Formula; Space group; Case; Method; Result; lab value
Mn₃BaSe₄; P4̄3m; -; r²SCAN; formation energy from the elements -1.1 eV per atom; -
K₄OCNBr₃; Pnma; -; SCAN; formation energy from the elements -1.6 eV per atom; -
Cu₂Li₂O₃; P1̄; -; r²SCAN; formation energy from the elements -1.3 eV per atom; -
Ga2C2ON4; P1; -; r²SCAN+rVV10; formation energy from the elements -0.5 eV per atom; -
RuCoBaO₅; P4₂/mmc; -; HSE; calculated band gap Eg 2.1 eV; -
Cs₃BI₆; P3; -; r²SCAN; magnetization M 0.0 Bohr magnetons per atom; -
SnCa₂S₄; Cm; -; r²SCAN+rVV10; calculated band gap Eg 1.2 eV; SnCa2S4 (orthorhombic): band gap 2.32 eV
Sr3Ca2HgO6; C2/m; no spin; r²SCAN; "density ρ 5.72 g cm⁻³; cohesive energy of the solid 4.85 eV per atom"; -